DFT results

lithium calcium germanide (LiCaGe₂) (Pnma, no. 62), at the r2SCAN equilibrium geometry, lattice constants ordered b < a < c; LAK + Boltzmann transport with a constant mean free path (remark: the same calculation in r2SCAN missed its lab check; so anisotropic that a polycrystal's value can lie far from the mean); apparent carrier concentration from the magnitude of the mean Hall coefficient at 295 K 0.822 ×10²² cm⁻³; Hall mobility at 295 K divided by the mean free path in nm 2.58 cm² V⁻¹ s⁻¹
Hf2CuGe4 (Cmcm), r2SCAN structure, axes c < a < b; HSE06 + Boltzmann transport with a constant mean free path (remark: the same calculation in r2SCAN missed its lab check; so anisotropic that a polycrystal's value can lie far from the mean); apparent carrier concentration from the magnitude of the mean Hall coefficient at 295 K 0.759 ×10²² cm⁻³; Hall mobility at 295 K divided by the mean free path in nm 3.69 cm² V⁻¹ s⁻¹
Mg4Rh7As6 (Im-3m), r2SCAN structure; r²SCAN + Boltzmann transport with a constant mean free path (remark: this method missed its lab check; the bands' parts of the mean Hall coefficient nearly cancel, so unequal scattering could change even its sign); apparent carrier concentration from the magnitude of the mean Hall coefficient at 295 K 3.09 ×10²² cm⁻³; Hall mobility at 295 K divided by the mean free path in nm 0.719 cm² V⁻¹ s⁻¹
yttrium copper germanide (YCu₂Ge₂) (I4/mmm, no. 139), r2SCAN-relaxed structure; HSE06 + Boltzmann transport with a constant mean free path (remark: the same calculation in r2SCAN missed its lab check); apparent carrier concentration from the magnitude of the mean Hall coefficient at 295 K 2.15 ×10²² cm⁻³; Hall mobility at 295 K divided by the mean free path in nm 1.57 cm² V⁻¹ s⁻¹
YCo2Si2 (I4/mmm), r2SCAN structure; LAK + Boltzmann transport with a constant mean free path (remark: the same calculation in r2SCAN missed its lab check); apparent carrier concentration from the magnitude of the mean Hall coefficient at 295 K 2.46 ×10²² cm⁻³; Hall mobility at 295 K divided by the mean free path in nm 1.59 cm² V⁻¹ s⁻¹
La5Ru2 (C2/c), r2SCAN structure, axes b < c < a; r²SCAN + Boltzmann transport with a constant mean free path (remark: this method missed its lab check; the bands' parts of the mean Hall coefficient nearly cancel, so unequal scattering could change even its sign); apparent carrier concentration from the magnitude of the mean Hall coefficient at 295 K 16.0 ×10²² cm⁻³; Hall mobility at 295 K divided by the mean free path in nm 0.133 cm² V⁻¹ s⁻¹
intermetallic ZrCuSn (Pnma, no. 62), at the r2SCAN equilibrium geometry, lattice constants ordered b < a < c; r²SCAN with spin–orbit coupling + Boltzmann transport with a constant mean free path (remark: the same calculation in r2SCAN missed its lab check; so anisotropic that a polycrystal's value can lie far from the mean); apparent carrier concentration from the magnitude of the mean Hall coefficient at 295 K 1.13 ×10²² cm⁻³; Hall mobility at 295 K divided by the mean free path in nm 2.55 cm² V⁻¹ s⁻¹
lanthanum ruthenium germanide (LaRu₂Ge₂) (I4/mmm, no. 139), r2SCAN-relaxed structure; r²SCAN with spin–orbit coupling + Boltzmann transport with a constant mean free path (remark: the same calculation in r2SCAN missed its lab check; so anisotropic that a polycrystal's value can lie far from the mean); apparent carrier concentration from the magnitude of the mean Hall coefficient at 295 K 2.25 ×10²² cm⁻³; Hall mobility at 295 K divided by the mean free path in nm 1.56 cm² V⁻¹ s⁻¹
YPb2 (Cmcm), r2SCAN structure, axes c < a < b; PBEsol + Boltzmann transport with a constant mean free path (remark: the same calculation in r2SCAN missed its lab check); apparent carrier concentration from the magnitude of the mean Hall coefficient at 295 K 15.5 ×10²² cm⁻³; Hall mobility at 295 K divided by the mean free path in nm 0.265 cm² V⁻¹ s⁻¹
yttrium nickel boride (YNi₂B₂) (C2/c, no. 15), r²SCAN geometry, b < c < a setting; r²SCAN + Boltzmann transport with a constant mean free path (remark: this method missed its lab check; the bands' parts of the mean Hall coefficient nearly cancel, so unequal scattering could change even its sign; so anisotropic that a polycrystal's value can lie far from the mean); apparent carrier concentration from the magnitude of the mean Hall coefficient at 295 K 11.7 ×10²² cm⁻³; Hall mobility at 295 K divided by the mean free path in nm 0.338 cm² V⁻¹ s⁻¹
PdAl (P213), r2SCAN structure; PBEsol + Boltzmann transport with a constant mean free path (remark: the same calculation in r2SCAN missed its lab check); apparent carrier concentration from the magnitude of the mean Hall coefficient at 295 K 0.832 ×10²² cm⁻³; Hall mobility at 295 K divided by the mean free path in nm 4.02 cm² V⁻¹ s⁻¹
Rb4Au7Sn2 (R-3m), r2SCAN structure; r²SCAN with spin–orbit coupling + Boltzmann transport with a constant mean free path (remark: the same calculation in r2SCAN missed its lab check); apparent carrier concentration from the magnitude of the mean Hall coefficient at 295 K 0.456 ×10²² cm⁻³; Hall mobility at 295 K divided by the mean free path in nm 2.86 cm² V⁻¹ s⁻¹
LaOsGe3 (I4mm), r2SCAN structure; HSE06 + Boltzmann transport with a constant mean free path (remark: the same calculation in r2SCAN missed its lab check); apparent carrier concentration from the magnitude of the mean Hall coefficient at 295 K 6.21 ×10²² cm⁻³; Hall mobility at 295 K divided by the mean free path in nm 0.490 cm² V⁻¹ s⁻¹
LuAg2 (I4/mmm), r2SCAN structure; r²SCAN with spin–orbit coupling + Boltzmann transport with a constant mean free path (remark: the same calculation in r2SCAN missed its lab check); apparent carrier concentration from the magnitude of the mean Hall coefficient at 295 K 6.74 ×10²² cm⁻³; Hall mobility at 295 K divided by the mean free path in nm 0.573 cm² V⁻¹ s⁻¹
intermetallic CaNiGa₂ (Cmcm, no. 63), relaxed using the r2SCAN functional, a the shortest axis and b the longest; LAK + Boltzmann transport with a constant mean free path (remark: the same calculation in r2SCAN missed its lab check); apparent carrier concentration from the magnitude of the mean Hall coefficient at 295 K 14.8 ×10²² cm⁻³; Hall mobility at 295 K divided by the mean free path in nm 0.331 cm² V⁻¹ s⁻¹
intermetallic YCuIn (P-62m, no. 189), r2SCAN-relaxed structure; LAK + Boltzmann transport with a constant mean free path (remark: the same calculation in r2SCAN missed its lab check; so anisotropic that a polycrystal's value can lie far from the mean); apparent carrier concentration from the magnitude of the mean Hall coefficient at 295 K 0.839 ×10²² cm⁻³; Hall mobility at 295 K divided by the mean free path in nm 3.81 cm² V⁻¹ s⁻¹
silver (Fm-3m, no. 225), r2SCAN-relaxed structure; HSE06 + Boltzmann transport with a constant mean free path (remark: the same calculation in r2SCAN missed its lab check); apparent carrier concentration from the magnitude of the mean Hall coefficient at 295 K 8.98 ×10²² cm⁻³; Hall mobility at 295 K divided by the mean free path in nm 0.813 cm² V⁻¹ s⁻¹
CaCu2Si2 (I4/mmm), r2SCAN structure; PBEsol + Boltzmann transport with a constant mean free path (remark: the same calculation in r2SCAN missed its lab check); apparent carrier concentration from the magnitude of the mean Hall coefficient at 295 K 8.40 ×10²² cm⁻³; Hall mobility at 295 K divided by the mean free path in nm 0.611 cm² V⁻¹ s⁻¹
CsCl-type CdAu, r2SCAN-relaxed structure; HSE06 + Boltzmann transport with a constant mean free path (remark: the same calculation in r2SCAN missed its lab check; the lattice has imaginary phonons at 295 K in one or more functionals; the mean Hall coefficient's sign depends on the scattering that is assumed); apparent carrier concentration from the magnitude of the mean Hall coefficient at 295 K 13.1 ×10²² cm⁻³; Hall mobility at 295 K divided by the mean free path in nm 0.510 cm² V⁻¹ s⁻¹
intermetallic MoSn₂ (P6₂22, no. 180), r2SCAN-relaxed structure; r²SCAN with spin–orbit coupling + Boltzmann transport with a constant mean free path (remark: the same calculation in r2SCAN missed its lab check; so anisotropic that a polycrystal's value can lie far from the mean); apparent carrier concentration from the magnitude of the mean Hall coefficient at 295 K 1.28 ×10²² cm⁻³; Hall mobility at 295 K divided by the mean free path in nm 1.61 cm² V⁻¹ s⁻¹
thallium copper sulfide (TlCu₂S₂) (I4/mmm, no. 139), r2SCAN-relaxed structure; r²SCAN + Boltzmann transport with a constant mean free path (remark: this method missed its lab check; so anisotropic that a polycrystal's value can lie far from the mean); apparent carrier concentration from the magnitude of the mean Hall coefficient at 295 K 1.59 ×10²² cm⁻³; Hall mobility at 295 K divided by the mean free path in nm 1.85 cm² V⁻¹ s⁻¹
YPb3 (Pm-3m), r2SCAN structure; r²SCAN + Boltzmann transport with a constant mean free path (remark: this method missed its lab check); apparent carrier concentration from the magnitude of the mean Hall coefficient at 295 K 3.53 ×10²² cm⁻³; Hall mobility at 295 K divided by the mean free path in nm 1.76 cm² V⁻¹ s⁻¹
copper tin telluride (Cu₂SnTe₃) (Imm2, no. 44), relaxed using the r2SCAN functional, a the shortest axis and b the longest; PBEsol + Boltzmann transport with a constant mean free path (remark: the same calculation in r2SCAN missed its lab check; without dispersion, so weakly bound layers or chains may lie too far apart; it has a gap, or nearly one, in some functional, so may be no metal; so anisotropic that a polycrystal's value can lie far from the mean); apparent carrier concentration from the magnitude of the mean Hall coefficient at 295 K 0.519 ×10²² cm⁻³; Hall mobility at 295 K divided by the mean free path in nm 0.867 cm² V⁻¹ s⁻¹
intermetallic LaPt₅ (P6/mmm, no. 191), r2SCAN-relaxed structure; HSE06 + Boltzmann transport with a constant mean free path (remark: the same calculation in r2SCAN missed its lab check; so anisotropic that a polycrystal's value can lie far from the mean); apparent carrier concentration from the magnitude of the mean Hall coefficient at 295 K 10.6 ×10²² cm⁻³; Hall mobility at 295 K divided by the mean free path in nm 0.545 cm² V⁻¹ s⁻¹